Calculated properties

At the r2SCAN level, CuScOS (space group R-3m) shows a maximum phonon frequency of 641 cm-1, a frequency of the highest longitudinal optical (LO) mode at the Γ point of 641 cm-1, a mean phonon frequency of 259 cm-1, a Debye characteristic temperature from the first moment of the phonon spectrum of 496 K, a largest phonon band gap of 7 cm-1 and a zero-point energy (ZPE) of 48.1 meV per atom. At the r2SCAN level, Gd3Al5O12 garnet shows an avg. on-site spring constant k of Gd of 253 N/m, an avg. on-site spring constant k of Al of 375 N/m and an avg. on-site spring constant k of O of 245 N/m. At the r2SCAN level, tetragonal AlInCu2Se4 (space group I-42m) (evaluated at temperature T = 300 K) shows a median mean free path of heat carriers of 230 nm, a κ-weighted median phonon speed of 2.3 km s⁻¹ and a median τ of heat-carrying phonons of 85 ps. At the r2SCAN + SOC level, p-type conduction in hexagonal Sr3Ba3As4P2 (space group P-62m) (remark: The undoped crystal's own electrons and holes change the coefficient by 10 μV/K or more up to 10¹⁸ per cm³ at 600 K and up to 10¹⁹ at 900 K, and the second set's often at heavier doping and lower temperature too. Those values, of which some even have their sign reversed, hang on the gap, and on giving electrons and holes the same relaxation time. r2SCAN usually makes a gap too narrow. HSE06 gives these bands a gap of 0.87 eV) shows a 600 K Seebeck coefficient when doped to 1e+18 carriers per cubic centimeter of 426 μV K⁻¹, a 600 K Seebeck coefficient when doped to 1e+19 carriers per cubic centimeter of 376 μV K⁻¹, a 600 K Seebeck coefficient when doped to 1e+20 carriers per cubic centimeter of 199 μV K⁻¹ and a 600 K Seebeck coefficient when doped to 1e+21 carriers per cubic centimeter of 74 μV K⁻¹. At the r2SCAN + SOC level, holes in Ba3SrS4 (space group Cmmm) shows a 600 K Seebeck coefficient when doped to 1e+18 carriers per cubic centimeter of 738 μV K⁻¹, a 600 K Seebeck coefficient when doped to 1e+19 carriers per cubic centimeter of 540 μV K⁻¹, a 600 K Seebeck coefficient when doped to 1e+20 carriers per cubic centimeter of 346 μV K⁻¹ and a 600 K Seebeck coefficient when doped to 1e+21 carriers per cubic centimeter of 174 μV K⁻¹. According to HSE06 + SOC, electrons in Ba2TiSe3S (space group Immm) has a maximum PF/τ at 300 K of 6.9 ×10¹⁰ W/(m K² s), a maximum PF/τ at 600 K of 12 ×10¹⁰ W/(m K² s) and a maximum PF/τ at 900 K of 16 ×10¹⁰ W/(m K² s). According to r2SCAN + SOC, conduction electrons in orthorhombic Sn2Mg6Si (space group Immm) (remark: The undoped crystal's own electrons and holes change the coefficient by 10 μV/K or more up to 10¹⁸ per cm³ at 300 K, up to 10¹⁹ at 600 K and up to 10²⁰ at 900 K, and the second set's often at heavier doping and lower temperature too. Those values hang on the gap, and on giving electrons and holes the same relaxation time. r2SCAN usually makes a gap too narrow. HSE06 gives these bands a gap of 0.26 eV) has a maximum PF/τ at 300 K of 27 ×10¹⁰ W/(m K² s), a maximum PF/τ at 600 K of 76 ×10¹⁰ W/(m K² s) and a maximum PF/τ at 900 K of 130 ×10¹⁰ W/(m K² s). At the HSE06 + SOC level, hexagonal MoZnN2 (space group P6_3/mmc) shows an undoped electrical conductivity over relaxation time along the a axis at 600 K of 0.00060 ×10¹⁸ per Ω m s, an undoped electrical conductivity over relaxation time along the a axis at 900 K of 0.025 ×10¹⁸ per Ω m s, an intrinsic electrical conductivity in the c direction divided by the relaxation time at 600 K of 0.00067 ×10¹⁸ per Ω m s and an intrinsic electrical conductivity in the c direction divided by the relaxation time at 900 K of 0.028 ×10¹⁸ per Ω m s.